{"compound": "clean W(110) surface", "system": "reaction AlEt3 → C6H14Al* + H* (by C-H scission; AlEt3 = triethylaluminium) at a full inhibitor layer of butanethiol (bound by BuSH → C4H9S* + ½ H2; 6.1 per nm²), 1.48 nm² cell, gas at 10 Pa", "method": "transition-state theory on rev-vdW-DF2//r2SCAN+rVV10", "remark": "not checked against measurements; from a constrained structure, not a true saddle; with estimated vibrations", "Arrhenius activation energy of the reaction from the adsorbed state at 250 °C [eV]": 3.78, "lg(k/s⁻¹) for the reaction starting from the adsorbed state, 250 °C": -26.3, "log10 of the fraction of impinging molecules that react at 250 °C": -40.4}
{"compound": "clean Ru(0001) surface", "system": "reaction [C12H28NSi]* + HfCl4 → Cl* + [C12H28NSi]HfCl3* at a full inhibitor layer of (dimethylamino)dimethyl(octyl)silane (bound by SiMe2(nOct)(NMe2) → SiC12H28N* + ½ H2; 1.9 per nm²), less one molecule per cell,, 1.57 nm² cell", "method": "r2SCAN+rVV10", "remark": "not checked against measurements; from a constrained structure, not a true saddle; the reference layer relaxed to a lower form", "E_TS relative to the separated reactants [eV]": 0.15, "E_TS − E_IS, with the adsorbed state as initial state (IS) [eV]": 0.65}
{"compound": "fluorine-functionalized amorphous HfO₂ at a coverage of 6.7 F/nm²", "system": "reaction Mo(CO)6 → Mo(CO)5* + CO, 1.19 nm² cell", "method": "rev-vdW-DF2//r2SCAN+rVV10", "remark": "not checked against measurements; one patch of a glass that a learned potential made; the slab has a lower form", "adsorbed-product state energy with respect to the isolated reactants [eV]": 0.40, "overall energy change of reaction from isolated reactants to isolated products [eV]": 0.74, "ΔE, separated reactants → separated products, annealed surface [eV]": 0.64, "byproduct desorption energy, E_des [eV]": 0.34}
{"compound": "a-Si₃N₄ surface bearing 4.3 NH₂ groups and 4.3 NH groups per nm²", "system": "reaction [C6H5O]* + MoCl5 → Cl* + [C6H5O]MoCl4 at a full inhibitor layer of phenol (bound by phenol → C6H5O* + H*; 1.7 per nm²), 1.16 nm² cell, gas at 10 Pa", "method": "transition-state theory on HSE06-D3(BJ)//r2SCAN+rVV10", "remark": "not checked against measurements; from a constrained structure, not a true saddle; its edge-sharing tetrahedra may be unusually reactive; its electronic state is in doubt; one patch of a glass that a learned potential made; the slab has a lower form; with estimated vibrations", "log10 of the site-normalized net reaction rate in s⁻¹ at 250 °C, with competing channels neglected": -8.3, "log10 of the site-normalized net reaction rate in s⁻¹ at 400 °C, with competing channels neglected": -5.8, "log10 of the site-normalized net reaction rate in s⁻¹ at 550 °C, with competing channels neglected": -5.1}
{"compound": "amorphous Al₂O₃ surface with an OH density of 7.2 nm⁻²", "system": "reaction O-H* + AlMe2(OiPr) → O-AlMe2* + iPrOH (AlMe2(OiPr) = isopropoxodimethylaluminium) at a full inhibitor layer of aniline (bound by aniline + OH* → C6H6N* + H2O; 4.5 per nm²), less one molecule per cell,, 1.11 nm² cell", "method": "r2SCAN+rVV10", "remark": "not checked against measurements; one patch of a glass that a learned potential made; the slab has a lower form; the top may be a constrained point on the way into the layer", "E_TS relative to the separated reactants [eV]": 0.10, "ΔE_TS, inhibited minus uninhibited surface, each at its best site [eV]": 2.52}
{"compound": "Cu2O(100) with 5.6 bridging OH per nm² (a model of copper's native oxide), carrying the product of O-H* + Mo(NtBu)2(NMe2)2 → O-Mo(NtBu)2(NMe2)* + HNMe2", "system": "reaction Mo(NtBu)2(NMe2)* + H2 → MoH(NtBu)2* + HNMe2, 1.43 nm² cell", "method": "optB88-vdW//r2SCAN+rVV10", "remark": "not checked against measurements; a higher saddle may lie on the way; an approximate top, which may be no true saddle", "E_TS − E_IS, with the adsorbed state as initial state (IS) [eV]": 0.98, "E_TS relative to the separated reactants [eV]": 0.86}
{"compound": "bare Cu(111)", "system": "reaction [C6H5N]H* + Cu(hfac)2 → [C6H5N]Cu(hfac)* + Hhfac (Cu(hfac)2 = bis(hexafluoroacetylacetonato)copper) at a full inhibitor layer of aniline (bound by aniline → C6H6N* + ½ H2; 5.4 per nm²), 1.48 nm² cell", "method": "r2SCAN+rVV10", "remark": "not checked against measurements; a lower path may exist; crowded by its periodic images; from a constrained structure, not a true saddle", "E_TS − E_IS, with the adsorbed state as initial state (IS) [eV]": 5.91}
{"compound": "OH/H₂O-terminated GaN(0001), with OH on 3/4 and H₂O on 1/4 of the topmost Ga atoms", "system": "MoF6 adsorbed, 1.05 nm² cell", "method": "transition-state theory on r2SCAN+rVV10", "remark": "not checked against measurements; includes a surface proton's move; the polar slab has an unscreened field; the slab has a lower form", "Arrhenius parameter E_a of molecular desorption at 250 °C [eV]": 1.68, "log10 of the prefactor of molecular desorption in s⁻¹ at 250 °C": 19.0, "common logarithm of k_des in s⁻¹ for the molecularly adsorbed species leaving intact at 150 °C": -1.0, "common logarithm of k_des in s⁻¹ for the molecularly adsorbed species leaving intact at 250 °C": 2.9, "common logarithm of k_des in s⁻¹ for the molecularly adsorbed species leaving intact at 350 °C": 5.4, "common logarithm of k_des in s⁻¹ for the molecularly adsorbed species leaving intact at 450 °C": 7.3}
{"compound": "a-WO₃ surface (4.1 OH nm⁻²) representing the native oxide of tungsten", "system": "reaction O-H* + Ru(chd)(CO)3 → O-Ru(CO)3(chd·H)* (Ru(chd)(CO)3 = tricarbonyl(1,3-cyclohexadiene)ruthenium), 1.46 nm² cell", "method": "r2SCAN+rVV10", "remark": "this method missed its lab check on barriers; a higher saddle may lie on the way; one patch of a glass that a learned potential made", "E_TS − E_IS, with the adsorbed state as initial state (IS) [eV]": 0.71, "E_TS relative to the separated reactants [eV]": -0.09}
{"compound": "bare cubic TaN(100), distorted", "system": "pentakis(dimethylamido)tantalum adsorbed, 1.54 nm² cell, gas at 10 Pa", "method": "transition-state theory on rev-vdW-DF2//r2SCAN+rVV10", "remark": "not checked against measurements; its electronic state is in doubt; the adsorbed molecule has a nearly broken bond; the ideal slab's distortion is peculiar to this cell", "log10 of the equilibrium site occupancy (fraction of sites) by the intact molecule at 250 °C, neglecting reactions": 0.0}
{"compound": "(110) face of silicon in which every outermost atom carries one hydrogen atom", "system": "reaction Si-H* + MoCl5 → Si-Cl* + MoHCl4, 1.25 nm² cell", "method": "r2SCAN+rVV10", "remark": "not checked against measurements", "adsorbed-product state energy with respect to the isolated reactants [eV]": -0.65, "overall energy change of reaction from isolated reactants to isolated products [eV]": -0.16, "byproduct desorption energy, E_des [eV]": 0.49}
{"compound": "bare Mo(110)", "system": "MoF6 adsorbed on a full inhibitor layer of bis(dimethylamino)dimethylsilane (bound by SiMe2(NMe2)2 → SiC6H17N2* + ½ H2; 2.0 per nm²), less one molecule per cell,, 1.54 nm² cell", "method": "r2SCAN+rVV10", "remark": "not checked against measurements", "molecular ΔE_ads (negative for binding) [eV]": -5.05}
{"compound": "clean Rh(111) surface", "system": "MoO2Cl2 adsorbed on a full inhibitor layer of (dimethylamino)trimethylsilane (bound by SiMe3(NMe2) → SiC5H14N* + ½ H2; 2.0 per nm²), 0.99 nm² cell", "method": "r2SCAN+rVV10", "remark": "r2SCAN+rVV10's magnetism here may be an artefact", "shortest Cl–Rh distance between the molecule and the surface (Cl in the molecule, Rh in the surface) [Å]": 2.49, "shortest O–Rh distance between the molecule and the surface (O in the molecule, Rh in the surface) [Å]": 2.06, "shortest Mo–Rh distance between the molecule and the surface (Mo in the molecule, Rh in the surface) [Å]": 2.41, "precursor Mo height relative to the top of the undisturbed layer (highest heavy atom) [Å]": -2.4, "net Bader charge of the adsorbed molecule [e]": -0.78}
{"compound": "amorphous SiO₂ surface with an OH density of 4.1 nm⁻²", "system": "reaction O-H* + Mn(iPr-amd)2 → O-Mn(iPr-amd)* + HiPr-amd (Mn(iPr-amd)2 = bis(N,N'-diisopropylacetamidinato)manganese), 1.45 nm² cell, gas at 10 Pa", "method": "transition-state theory on rev-vdW-DF2//r2SCAN+rVV10", "remark": "this method missed its lab check on sticking probabilities; an upper limit; no saddle was found; one patch of a glass that a learned potential made; the slab has a lower form", "log10 of the fraction of impinging molecules that react at 250 °C": 0.0}
{"compound": "clean (100) surface of TiN", "system": "Mo(CO)6 adsorbed on a full inhibitor layer of trimethoxy(phenyl)silane (bound by SiPh(OMe)3 → SiC8H11O2* + CH3O*; 1.1 per nm²), 1.78 nm² cell", "method": "transition-state theory on rev-vdW-DF2//r2SCAN+rVV10", "remark": "not checked against measurements; with estimated vibrations", "Arrhenius parameter E_a of molecular desorption at 250 °C [eV]": 0.80, "common logarithm of k_des in s⁻¹ for the molecularly adsorbed species leaving intact at 150 °C": 9.3, "common logarithm of k_des in s⁻¹ for the molecularly adsorbed species leaving intact at 250 °C": 11.2, "common logarithm of k_des in s⁻¹ for the molecularly adsorbed species leaving intact at 350 °C": 12.4}
{"compound": "amorphous Ta2O5 with 4.7 OH per nm², carrying the product of O-H* + Ru(cymene)(chd) → O-Ru(cymene)(chd·H)*", "system": "reaction Ru(cymene)(chd·H)* + H2 → RuH(cymene)* + chd·H2, 1.27 nm² cell", "method": "r2SCAN+rVV10", "remark": "one patch of a glass that a learned potential made; other bonds change too; the slab has a lower form", "d(Ru–H) of the new bond in the product [Å]": 1.64}
{"compound": "bare Ta(110)", "system": "reaction Ru(EtCp)2 → C14H17Ru* + H* (by C-H scission; Ru(EtCp)2 = bis(ethylcyclopentadienyl)ruthenium), 1.23 nm² cell, gas at 10 Pa", "method": "transition-state theory on rev-vdW-DF2//r2SCAN+rVV10", "remark": "this method missed its lab check on sticking probabilities; assumes that the H is carried off; the adsorbed molecule has a nearly broken bond; with estimated vibrations", "log10 of the site-normalized net reaction rate in s⁻¹ at 150 °C, with competing channels neglected": 3.9, "log10 of the site-normalized net reaction rate in s⁻¹ at 250 °C, with competing channels neglected": 4.1, "log10 of the site-normalized net reaction rate in s⁻¹ at 350 °C, with competing channels neglected": 4.1, "log10 of the site-normalized net reaction rate in s⁻¹ at 450 °C, with competing channels neglected": 4.1}
{"compound": "Co(0001) precovered with one monolayer of H in threefold fcc hollows", "system": "reaction Ru(tmm)(CO)3 → Ru(tmm)(CO)2* + CO* (Ru(tmm)(CO)3 = tricarbonyl(trimethylenemethane)ruthenium), 0.84 nm² cell", "method": "rev-vdW-DF2//r2SCAN+rVV10", "remark": "r2SCAN+rVV10 missed its lab check on barriers; a lower path may exist", "E_TS − E_IS, with the adsorbed state as initial state (IS) [eV]": 2.18, "E_TS relative to the separated reactants [eV]": 1.77}
{"compound": "disordered RuO2 layer on Ru(0001), with 3.8 OH per nm² (a model of ruthenium's native oxide)", "system": "reaction O-H* + Ru(EtCp)2 → O-Ru(EtCp)* + EtCpH (Ru(EtCp)2 = bis(ethylcyclopentadienyl)ruthenium) at a full inhibitor layer of aniline (bound by aniline + OH* → C6H6N* + H2O; 3.8 per nm²), less one molecule per cell,, 1.57 nm² cell, gas at 10 Pa", "method": "transition-state theory on optB88-vdW//r2SCAN+rVV10", "remark": "not checked against measurements; its electronic state is in doubt; one patch of a glass that a learned potential made; with estimated vibrations", "log10 of the site-normalized net reaction rate in s⁻¹ at 150 °C, with competing channels neglected": -13.5, "log10 of the site-normalized net reaction rate in s⁻¹ at 250 °C, with competing channels neglected": -9.0, "log10 of the site-normalized net reaction rate in s⁻¹ at 350 °C, with competing channels neglected": -7.6}
{"compound": "hydroxylated monoclinic ZrO2(-111), with 4.5 bridging OH per nm², carrying the product of Ru(dmbd)(CO)3 → Ru(dmbd)(CO)2* + CO", "system": "reaction Ru(dmbd)(CO)2* + H2 → RuH(CO)2(dmbd·H)*, 1.33 nm² cell, gas at 10 Pa", "method": "transition-state theory on rev-vdW-DF2//r2SCAN+rVV10", "remark": "not checked against measurements; an unconfirmed saddle; the product can fall back, so it assumes a further step that takes 1 s; with estimated vibrations", "log10 of the site-normalized net reaction rate in s⁻¹ at 150 °C, with competing channels neglected": -15.9, "log10 of the site-normalized net reaction rate in s⁻¹ at 250 °C, with competing channels neglected": -14.8, "log10 of the site-normalized net reaction rate in s⁻¹ at 350 °C, with competing channels neglected": -14.1, "log10 of the site-normalized net reaction rate in s⁻¹ at 450 °C, with competing channels neglected": -13.6}
{"compound": "bare C54-TiSi2(001)", "system": "(2,4-dimethylpentadienyl)(ethylcyclopentadienyl)ruthenium adsorbed, 1.57 nm² cell", "method": "transition-state theory on r2SCAN+rVV10", "remark": "not checked against measurements; the adsorbed molecule has a nearly broken bond; the slab has a lower form", "Arrhenius parameter E_a of molecular desorption at 250 °C [eV]": 2.90, "log10 of the prefactor of molecular desorption in s⁻¹ at 250 °C": 19.0, "common logarithm of k_des in s⁻¹ for the molecularly adsorbed species leaving intact at 150 °C": -15.5, "common logarithm of k_des in s⁻¹ for the molecularly adsorbed species leaving intact at 250 °C": -8.9, "common logarithm of k_des in s⁻¹ for the molecularly adsorbed species leaving intact at 350 °C": -4.4, "common logarithm of k_des in s⁻¹ for the molecularly adsorbed species leaving intact at 450 °C": -1.2}
{"compound": "bare Mo(110) versus α-cristobalite SiO2(101) with 4.9 Cl per nm²", "system": "initial uptake of MoOCl4 with no inhibitor, precursor at 10 Pa", "method": "transition-state theory on r2SCAN+rVV10 (no better than guessing on published processes)", "remark": "this method missed its lab check on sticking probabilities; first steps on ideal surfaces, not a film's selectivity; the limits are for a further step that takes 1 s or no time; this approach missed its lab check on selectivity; uptake on Mo(110) may be too high", "lower limit of log10 of the uptake rate on Mo(110) over that on chlorinated cristobalite (250 °C)": 15.2, "lower limit of log10 of the uptake rate on Mo(110) over that on chlorinated cristobalite (400 °C)": 13.0, "lower limit of log10 of the uptake rate on Mo(110) over that on chlorinated cristobalite (550 °C)": 11.5, "upper limit of log10 of the uptake rate on Mo(110) over that on chlorinated cristobalite (250 °C)": 16.8, "upper limit of log10 of the uptake rate on Mo(110) over that on chlorinated cristobalite (400 °C)": 17.0, "upper limit of log10 of the uptake rate on Mo(110) over that on chlorinated cristobalite (550 °C)": 17.0}